Calculated properties

formula & symmetry & system & method & remark & result \\
\hline
monoclinic ZrO2 & P21/c & As on Zr's site & r²SCAN & - & Bader charge of the As atom (defect charge +1) 2.78 e; Bader charge of the As atom (defect charge -1) 1.87 e \\
CNH2(ads) → CNH(ads) + H(ads) on the Mo(111) surface & - & - & harmonic transition-state theory on optB88-vdW//rev-vdW-DF2 & the same calculation in rev-vdW-DF2 missed its lab check on barriers & log10 of the forward rate constant in s⁻¹ (200 °C) 5.7; log10 of the forward rate constant in s⁻¹ (300 °C) 7.1; log10 of the forward rate constant in s⁻¹ (400 °C) 8.1; log10 of the backward rate constant in s⁻¹ (300 °C, per site at unit coverages) 1.4 \\
GaSe-like AlTe monolayer supported by a monolayer of polar α-phase In2Se3 & - & 1×1 on 1×1 cells, the polar layer strained to fit, the polar layer's dipole towards GaSe-type AlTe, which lies on its fourfold side & rev-vdW-DF2 & not checked against measurements & valence band offset (GaSe-type AlTe's edge minus the polar layer's) -0.212 eV; valence band edge of GaSe-type AlTe relative to the vacuum below the polar layer -6.729 eV \\
gas-phase reaction HfI4 + SiH3OSiOSiH3 → Hf(SiI(OSiH3)2)I3 & - & second reactant: a molecular model of a twofold Si, which is a silylene; surface modeled: silica & collision-limit rate theory on PW6B95-D3(BJ)//ωB97X-D3(BJ) & not checked against measurements; no saddle was found, and the real rate may be far lower; the new group bends back onto the metal, which a surface may not allow; one step's saddle wasn't found in DFT; the bond is only partly broken in the product & log10 of an upper bound on the rate constant in cm³ molecule⁻¹ s⁻¹ (100 °C, high-pressure limit) -9.7; log10 of an upper bound on the rate constant in cm³ molecule⁻¹ s⁻¹ (200 °C, high-pressure limit) -9.6; log10 of an upper bound on the rate constant in cm³ molecule⁻¹ s⁻¹ (300 °C, high-pressure limit) -9.6; log10 of an upper bound on the rate constant in cm³ molecule⁻¹ s⁻¹ (400 °C, high-pressure limit) -9.9 \\
Y3Ge4 & Cmcm & r2SCAN structure, axes a < b < c & LAK + Boltzmann transport with a constant relaxation time & the same calculation in r2SCAN missed its lab check on Hall coefficients for a constant mean free path & ordinary weak-field Hall coefficient at 295 K (negative if electron-like) (field along a) 6.70 ×10⁻¹⁰ m³/C; ordinary weak-field Hall coefficient at 295 K (negative if electron-like) (field along b) 11.7 ×10⁻¹⁰ m³/C; ordinary weak-field Hall coefficient at 295 K (negative if electron-like) (field along c) 10.4 ×10⁻¹⁰ m³/C; ordinary weak-field Hall coefficient at 295 K (negative if electron-like) (averaged over directions) 9.57 ×10⁻¹⁰ m³/C \\
CHNC(CH3)NC* dissociation into CH3C(N)NC* and CH* on the Al/Co-terminated CoAl(110) surface & - & - & r2SCAN+rVV10//rev-vdW-DF2 & the same calculation in rev-vdW-DF2 missed its lab check; the slab's lower magnetic state isn't used & activation barrier from the adsorbed reactant 1.02 eV \\
electron-impact fragmentation of HfCl4(C2H4) gas into the anion HfCl4⁻ and the cation C2H4⁺ & - & - & ωB97M-V//ωB97X-D3(BJ) & not checked against measurements & thermochemical threshold energy at 0 K 9.27 eV \\
zinc indium gallium oxide ZnInGaO4 & R3m & Zn-site As, ordered approximant, net defect charge +3 e, 1×10²⁶ defects/m³, e-ph scattering omitted & HSE06 (partly with r2SCAN force constants) + T-matrix and Boltzmann transport & the same calculation in r2SCAN missed its lab check on dopants that give free carriers; the defect's scattering is probably a little low; the real, disordered material conducts heat much less well & mean phonon-defect scattering rate from the force-constant change alone (0.5 THz) 0.16 ns⁻¹; mean phonon-defect scattering rate from the force-constant change alone (1 THz) 3.0 ns⁻¹; mean phonon-defect scattering rate from the force-constant change alone (1.5 THz) 24 ns⁻¹; mean phonon-defect scattering rate from the force-constant change alone (2 THz) 120 ns⁻¹; mean phonon-defect scattering rate from the force-constant change alone (3 THz) 89 ns⁻¹; mean phonon-defect scattering rate from the force-constant change alone (4 THz) 120 ns⁻¹ \\
amorphous SiO2 surface model (OH coverage = 4.1 nm⁻²) & - & band of the bend of OH bonded to Si (the 2nd highest in wavenumber of 3 such; one mode per cell) at the reacting site before the step O-H* + SiH3(NiPr2) → O-SiH3* + HNiPr2, cell area 1.5 nm² & GGA-PBEsol & not checked against measurements; one small patch, and a learned potential made the glass & infrared intensity (per cell, field normal to the surface) 1.1 km/mol \\
a 4-atom Mn cluster on bare TiN(111), ending in Ti & - & lowest form found, unreacted with the surface & RPBE & the same calculation in r2SCAN+rVV10 missed its lab check; the slab's magnetism may be an artefact & binding energy per atom against free atoms (positive if bound) 2.96 eV; energy to split into adsorbed clusters of 2 and 2 atoms 0.91 eV \\
amorphous oxide with a metal composition of In:Ga:Zn = 5:1:6 & - & In atom (bonded to 6 O; to 5 O without the defect; 3.46 Å from the defect) at interstitial H (charge -1; as a hydroxyl; nearest metals Zn at 2.4 Å, Zn at 2.5 Å, Zn at 2.5 Å, Ga at 2.7 Å and In at 2.8 Å) & r²SCAN & such values missed their lab check, which had only other elements; a learned potential made the glass; it may ionize in a larger cell; metals trap two of the electrons, and in HSE06 such forms are almost never as stable as charge +1; includes a lasting rearrangement of the glass & quadrupole coupling C_Q of ¹¹⁵In 260 MHz; field-gradient asymmetry η 0.32 \\
intact O2 molecule in the interstitial space of amorphous In–Ga–Zn oxide (In/Ga/Zn = 1/1/4) & - & E_F at CBM, vs. O2(g), site bordering a void, molecular O2 with S = 1 for q = 0, one O without metal bonds, the other with O–Zn bond length 2.30 Å & HSE & a learned potential made the glass; not checked against measurements, and a related check on crystals missed; without dispersion; one site in one model; includes a lasting rearrangement of the glass & formation energy (charge 0) 1.24 eV; formation energy (charge -2) 0.08 eV \\
gas-phase dissociation MoCpMe → MoCp + CH3 & - & - & r2SCAN-D4//ωB97X-D3(BJ) & not checked against measurements & bond dissociation energy at 0 K 2.82 eV \\
germanium (001) (clean, 2x1 reconstruction) & - & band of the Si-Si stretch of SiH3 bonded to Si (one mode per cell) at the reacting site after the step Si2H6(g) → Si2H5* + H* (at neighbouring atoms of two dimers in one row (bare Ge and bare Ge)), cell area 2.6 nm² & rev-vdW-DF2 & the product may have lower forms & harmonic wavenumber 418 cm-1 \\
OH⁻-induced Si–Si cleavage of Si(OH)3-SiH2OH in water (cluster model for Si) & - & 3 additional explicit water molecules, 1 M etchant, associative mechanism & r2SCAN-D4/SMD//B3LYP-D4 & this method missed its lab check & Gibbs energy of the product complex relative to the separated reactants (25 °C) -162.8 kJ/mol \\
the reaction SiIN(C(CH3)(NCH3))(CH3)* → SiN(C(CH3)(NCH3))(CH3)* + I* on Ru/Si-terminated CsCl-type RuSi(110) & - & - & optB88-vdW//rev-vdW-DF2 & the same calculation in rev-vdW-DF2 missed its lab check; the surface itself rearranges & activation barrier from the adsorbed reactant 0.41 eV \\
nonpolar orthorhombic Pbcn polymorph of Hf0.5Zr0.5O2 in which Ta occupies 6.25% of the metal positions and N occupies 3.12% of the anion positions & - & fully relaxed Hf15Zr15Ta2O62N2 supercell, one special quasi-random structure & HSE06 on r2SCAN+rVV10 geometries & not checked against measurements & energy relative to the polar Pca21 phase 10.4 meV per formula unit \\
isolated Ir adatom at an Ni-alloyed A-type step edge on Ir(111) (Ni in alternate edge sites) & - & - & transition-state theory on PBEsol & the same calculation in r2SCAN+rVV10 missed its lab check on barriers; the adatom is metastable, as it's lower once it enters or rearranges the surface; the added element's arrangement is assumed; the prefactor is assumed, and may be tenfold off & rate per path of descending the step by exchange (25 °C) 1.3e+09 s⁻¹; rate per path of descending the step by exchange (100 °C) 6.1e+09 s⁻¹; rate per path of descending the step by exchange (250 °C) 3.6e+10 s⁻¹; rate per path of descending the step by exchange (400 °C) 9.8e+10 s⁻¹ \\
gas-phase dissociative electron attachment e⁻ + PhPO3H2 → C6H6O3P (SMILES [O]P(=O)(O)c1ccccc1) + H⁻ & - & parent molecule: phenylphosphonic acid & B2GP-PLYP-D3(BJ)//ωB97X-D3(BJ) & not checked against measurements & thermochemical threshold energy at 0 K 4.28 eV \\
oxygen interstitial (O_i) in amorphous In-Ga oxide with In:Ga = 2:1 & - & site hosting a peroxo group at defect charge 0, one O having Ga neighbors at 1.96 and 2.23 Å, its partner Ga at 1.96 Å and In at 2.28 Å & HSE06 (relaxed in HSE06) & a learned potential made the glass; not checked against measurements, and a related check on crystals missed; one site in one model & transition level below conduction band (0/-1) 0.51 eV; transition level below conduction band (-1/-2) 1.03 eV; transition level above valence band (0/-2) 1.71 eV; transition level above valence band (0/-1) 1.97 eV; transition level above valence band (-1/-2) 1.45 eV \\
gaseous Y(NH2)3 & - & - & PBE0-D3(BJ) & - & Y-N distance (centre to ligand) 2.150 Å; intrinsic atomic orbital charge on the central Y 1.37 e; Bader charge on the central Y 2.15 e \\
bare Si0.5Ge0.5(001)-2×1 surface, epitaxially strained to silicon (−2.0%) & - & reaction SiH3CH3(g) → SiH2CH3* + H* (dissociative adsorption) at the two atoms of one dimer (bare Ge and bare Ge), 2.36 nm² surface cell & r2SCAN+rVV10 & one random arrangement of the alloy & Si-Ge distance at the transition state (a bond that the reaction forms) 3.05 Å; H-Ge distance at the transition state (a bond that the reaction forms) 1.59 Å; Si-H distance at the transition state (a bond that the reaction breaks) 2.09 Å; lower bound on the transition state's imaginary frequency 195 cm-1 \\
wurtzite GaN & P6_3mc & nitrogen monovacancy (V_N), q = +1, n_def = 1 × 10²⁰ cm⁻³, no scattering by free carriers & HSE06 (partly with r2SCAN force constants) + T-matrix and Boltzmann transport & the same calculation in r2SCAN missed its lab check on dopants that give free carriers; the defect's scattering is probably a little low; a lower structure may have been missed; this charge state may not be the stable one & mean phonon-defect scattering rate (1 THz) 0.14 ns⁻¹; mean phonon-defect scattering rate (1.5 THz) 1.0 ns⁻¹; mean phonon-defect scattering rate (2 THz) 8.3 ns⁻¹; mean phonon-defect scattering rate (3 THz) 160 ns⁻¹; mean phonon-defect scattering rate (4 THz) 40 ns⁻¹; mean phonon-defect scattering rate (6 THz) 64 ns⁻¹ \\
amorphous SiBCN with 8% H (modelled as Si28B24N54C8H10) & - & one triplet O2 molecule, at one cell's lowest site, centred 2.66 Å from the nearest atom of the undisturbed glass, closest contact O to H 2.27 Å, at rest & r2SCAN+rVV10 & the glass is a bond-switching model; the search can miss sites where the gas takes an electron or reacts; another electronic state may be lower; a lower site may be missing & Bader charge of the molecule -0.23 e; share of the free molecule's spin that stays on it 0.88; bond length in the molecule 1.250 Å; largest displacement of an atom of the glass 0.10 Å; strain energy of the glass 0.05 eV \\